Calculated properties

Calculations on La<sub>5</sub>Sb<sub>2</sub>Te<sub>2</sub> [#64] with r2SCAN+rVV10 yield a 5p orbital population per Sb atom (occupied states) of 3.5, an occupied Sb 5p band centre relative to E<sub>F</sub> of -2.74 eV, a 5s orbital population per Te atom (occupied states) of 1.6, an occupied Te 5s band centre relative to E<sub>F</sub> of -12.08 eV, a 5p orbital population per Te atom (occupied states) of 4.3 and an occupied Te 5p band centre relative to E<sub>F</sub> of -3.88 eV. With r2SCAN+rVV10, we obtain for AuSn<sub>2</sub>Te [#166] a 5s orbital population per Te atom (occupied states) of 1.8, an occupied Te 5s band centre relative to E<sub>F</sub> of -11.58 eV, a 5p orbital population per Te atom (occupied states) of 4.1 and an occupied Te 5p band centre relative to E<sub>F</sub> of -3.21 eV. With r2SCAN meta-GGA, we obtain for Hf2V4Al3C3 [C2/c] a 2p orbital population per C atom (occupied states) of 3.3 and an occupied C 2p band centre relative to E<sub>F</sub> of -4.26 eV. With r2SCAN meta-GGA, we obtain for Sc<sub>2</sub>Mg<sub>2</sub>Ag [#139] a 3d orbital population per Sc atom (occupied states) of 2.0, an occupied Sc 3d band centre relative to E<sub>F</sub> of -1.39 eV, a 4d orbital population per Ag atom (occupied states) of 9.7 and an occupied Ag 4d band centre relative to E<sub>F</sub> of -5.52 eV. With r2SCAN meta-GGA, we obtain for V<sub>2</sub>Mo<sub>3</sub>Ru [#141] a 3d orbital population per V atom (occupied states) of 3.8, an occupied V 3d band centre relative to E<sub>F</sub> of -2.07 eV, a 4d orbital population per Mo atom (occupied states) of 5.2, an occupied Mo 4d band centre relative to E<sub>F</sub> of -2.92 eV, a 4d orbital population per Ru atom (occupied states) of 7.2 and an occupied Ru 4d band centre relative to E<sub>F</sub> of -3.43 eV. Calculations on Sc<sub>2</sub>Mn<sub>4</sub>Ga<sub>3</sub>C<sub>3</sub> [#15] with r2SCAN meta-GGA yield a 3d orbital population per Sc atom (occupied states) of 1.9, an occupied Sc 3d band centre relative to E<sub>F</sub> of -2.79 eV, a 3d orbital population per Mn atom (occupied states) of 5.7, an occupied Mn 3d band centre relative to E<sub>F</sub> of -2.90 eV, a 4s orbital population per Ga atom (occupied states) of 1.1 and an occupied Ga 4s band centre relative to E<sub>F</sub> of -7.32 eV. With r2SCAN+rVV10, we obtain for C30H18F12N6P2RhS6 [C2/m] a 2p orbital population per F atom (occupied states) of 5.4 and a VBM-referenced center of mass of the occupied F 2p partial DOS of -6.36 eV. With r2SCAN meta-GGA, we obtain for CaAl2SiO6 [P21/c] a 3p orbital population per Al atom (occupied states) of 0.7, a VBM-referenced center of mass of the occupied Al 3p partial DOS of -3.68 eV, a 3p orbital population per Si atom (occupied states) of 0.9, a VBM-referenced center of mass of the occupied Si 3p partial DOS of -5.44 eV, a 2p orbital population per O atom (occupied states) of 5.2 and a VBM-referenced center of mass of the occupied O 2p partial DOS of -2.85 eV. Calculations on La<sub>6</sub>Pd<sub>2</sub>Ga [#71] with r2SCAN meta-GGA yield a 4s orbital population per Ga atom (occupied states) of 1.2, an occupied Ga 4s band centre relative to E<sub>F</sub> of -6.00 eV, a 4p orbital population per Ga atom (occupied states) of 2.1 and an occupied Ga 4p band centre relative to E<sub>F</sub> of -1.45 eV. With r2SCAN meta-GGA, we obtain for Y<sub>2</sub>Au<sub>2</sub>In<sub>3</sub> [#12] a 4d orbital population per Y atom (occupied states) of 2.0, an occupied Y 4d band centre relative to E<sub>F</sub> of -2.27 eV, a 5d orbital population per Au atom (occupied states) of 9.5, an occupied Au 5d band centre relative to E<sub>F</sub> of -5.23 eV, a 5s orbital population per In atom (occupied states) of 1.1 and an occupied In 5s band centre relative to E<sub>F</sub> of -6.09 eV. With r2SCAN meta-GGA, we obtain for La<sub>2</sub>AgAu [#6] a 5d orbital population per La atom (occupied states) of 2.2, an occupied La 5d band centre relative to E<sub>F</sub> of -1.87 eV, a 4f orbital population per La atom (occupied states) of 0.1, an occupied La 4f band centre relative to E<sub>F</sub> of -1.92 eV, a 4d orbital population per Ag atom (occupied states) of 9.7 and an occupied Ag 4d band centre relative to E<sub>F</sub> of -5.34 eV. Calculations on Tl<sub>2</sub>AgNp<sub>2</sub>Se<sub>6</sub> [#2] with r2SCAN+rVV10 yield a 5f orbital population per Np atom (occupied states) of 3.9, an occupied Np 5f band centre relative to E<sub>F</sub> of -0.99 eV, a 4p orbital population per Se atom (occupied states) of 4.4 and an occupied Se 4p band centre relative to E<sub>F</sub> of -2.14 eV. With r2SCAN meta-GGA, we obtain for Zr<sub>3</sub>Fe<sub>2</sub>Ga<sub>4</sub> [#12] a 4p orbital population per Ga atom (occupied states) of 2.4 and an occupied Ga 4p band centre relative to E<sub>F</sub> of -2.76 eV. With r2SCAN+rVV10, we obtain for BiTiS<sub>3</sub> [#62] a 6s orbital population per Bi atom (occupied states) of 1.9, an occupied Bi 6s band centre relative to E<sub>F</sub> of -11.40 eV, a 6p orbital population per Bi atom (occupied states) of 2.2, a 3d orbital population per Ti atom (occupied states) of 2.7, an occupied Ti 3d band centre relative to E<sub>F</sub> of -2.89 eV and a 3p orbital population per S atom (occupied states) of 4.7. Calculations on Hf2Zn3In [Fmmm] with r2SCAN meta-GGA yield a 5p orbital population per In atom (occupied states) of 3.0 and an occupied In 5p band centre relative to E<sub>F</sub> of -3.10 eV. With r2SCAN meta-GGA, we obtain for SrTh(BO<sub>3</sub>)<sub>2</sub> [#148] a 6d orbital population per Th atom (occupied states) of 1.3, a VBM-referenced center of mass of the occupied Th 6d partial DOS of -3.27 eV, a 5f orbital population per Th atom (occupied states) of 0.6, a VBM-referenced center of mass of the occupied Th 5f partial DOS of -1.91 eV, a 2p orbital population per B atom (occupied states) of 1.0 and a VBM-referenced center of mass of the occupied B 2p partial DOS of -4.02 eV. Calculations on Ca<sub>3</sub>WN<sub>4</sub> [#31] with r2SCAN meta-GGA yield a 5d orbital population per W atom (occupied states) of 3.5, a VBM-referenced center of mass of the occupied W 5d partial DOS of -3.03 eV, a 2p orbital population per N atom (occupied states) of 4.5 and a VBM-referenced center of mass of the occupied N 2p partial DOS of -1.63 eV. Calculations on La<sub>2</sub>B<sub>3</sub>Br [#187] with r2SCAN meta-GGA yield a 5d orbital population per La atom (occupied states) of 2.0, an occupied La 5d band centre relative to E<sub>F</sub> of -3.09 eV, a 4f orbital population per La atom (occupied states) of 0.2, an occupied La 4f band centre relative to E<sub>F</sub> of -2.70 eV, a 2p orbital population per B atom (occupied states) of 2.3 and an occupied B 2p band centre relative to E<sub>F</sub> of -4.15 eV. With r2SCAN meta-GGA, we obtain for VCoGa<sub>5</sub> [#123] a 3d orbital population per V atom (occupied states) of 4.0, an occupied V 3d band centre relative to E<sub>F</sub> of -1.79 eV, a 3d orbital population per Co atom (occupied states) of 8.1, an occupied Co 3d band centre relative to E<sub>F</sub> of -1.93 eV, a 4s orbital population per Ga atom (occupied states) of 1.0 and an occupied Ga 4s band centre relative to E<sub>F</sub> of -7.18 eV. With r2SCAN meta-GGA, we obtain for SrScMg<sub>2</sub>In<sub>4</sub> [#166] a 3d orbital population per Sc atom (occupied states) of 2.0, an occupied Sc 3d band centre relative to E<sub>F</sub> of -1.83 eV, a 5s orbital population per In atom (occupied states) of 1.5, an occupied In 5s band centre relative to E<sub>F</sub> of -5.56 eV, a 5p orbital population per In atom (occupied states) of 2.7 and an occupied In 5p band centre relative to E<sub>F</sub> of -2.43 eV. With r2SCAN+U, we obtain for Ni<sub>2</sub>Mn<sub>3</sub>W(PO<sub>4</sub>)<sub>6</sub> [#1] a 3d orbital population per Ni atom (occupied states) of 8.2, a VBM-referenced center of mass of the occupied Ni 3d partial DOS of -4.66 eV, a 3d orbital population per Mn atom (occupied states) of 4.9, a VBM-referenced center of mass of the occupied Mn 3d partial DOS of -3.63 eV, a 5d orbital population per W atom (occupied states) of 3.0 and a VBM-referenced center of mass of the occupied W 5d partial DOS of -7.42 eV. Calculations on MgPaPuO<sub>6</sub> [#163] with r2SCAN+U yield a 5f orbital population per Pu atom (occupied states) of 4.6, a VBM-referenced center of mass of the occupied Pu 5f partial DOS of -1.68 eV, a 2p orbital population per O atom (occupied states) of 4.7 and a VBM-referenced center of mass of the occupied O 2p partial DOS of -2.28 eV. With r2SCAN+rVV10, we obtain for Na<sub>2</sub>PbNp<sub>3</sub>S<sub>8</sub> [#160] a 3p orbital population per S atom (occupied states) of 4.6 and a VBM-referenced center of mass of the occupied S 3p partial DOS of -2.17 eV. Calculations on Nb3RhIr2 [P4/mmm] with r2SCAN meta-GGA yield a 4d orbital population per Nb atom (occupied states) of 4.2, an occupied Nb 4d band centre relative to E<sub>F</sub> of -2.63 eV, a 4d orbital population per Rh atom (occupied states) of 8.2, an occupied Rh 4d band centre relative to E<sub>F</sub> of -2.91 eV, a 5d orbital population per Ir atom (occupied states) of 7.9 and an occupied Ir 5d band centre relative to E<sub>F</sub> of -3.26 eV.